Computed values

Task: estimate the r2SCAN with HSE06 band edges result for P on N's site in Sr2CrN3 in P-1 (site 2i at 0.13 0.35 0.74, in the growth that favours it most).
Answer: formation energy ΔE_f with the Fermi level at the center of the bandgap 1.47 eV

Task: estimate the r2SCAN with HSE06 band edges result for Pr replacing In in Mg2InPN4 in Pmn2_1, no. 31 (in equilibrium with the host's decomposition products).
Answer: formation energy ΔE_f with the Fermi level at the center of the bandgap 0.48 eV